DFT results

Nb₅CoSi₂ [P-4m2, No. 115]
functional: PBEsol
average volume per atom: 15.3 Å³ per atom

Y₃Ni₂Zn₃ [P-62m, No. 189]
functional: MACE-MPA-0 (machine-learned potential)
average volume per atom: 19.7 Å³ per atom

GdLu₅N₆ [C2/m, No. 12]
functional: HSEsol
max. atomic spin moment m_s: 6.951 Bohr magnetons

Mo₄Ag [I4/m, No. 87]
functional: LDA
electronic DOS in a window of about ±0.2 eV centered on the Fermi energy: 0.901 states/eV per atom

Ba₃SSe₂ [P-3m1, No. 164], +1% (11-20) biaxial strain
functional: TASK
theoretical bandgap energy: 3.45 eV

Be2Ge [Fm-3m]
functional: SevenNet-0 (machine-learned potential)
G_H: 18.54 GPa
VRH-averaged elastic modulus E: 52.01 GPa
elastic constant C11: 108.0 GPa
elastic constant C12: 79.59 GPa
elastic constant C44: 22.15 GPa
ν_H: 0.403

NiRu₇ [P-6m2, No. 187], -1% (10-10) biaxial strain
functional: r2SCAN
c: 4.191 Å
density: 12.16 g/cm^3
mean nearest-neighbour distance: 2.591 Å
distance from ruthenium to the closest atom in its first coordination shell: 2.573 Å
longest Ru bond length in the first coordination shell: 2.791 Å
lattice strain perpendicular to the (10-10) planes: 0.787 %

CrRuIrGa [R3m], -1% uniaxial strain along [1-100]
functional: PBEsol
magnetic moment per atom: 0.00 μB per atom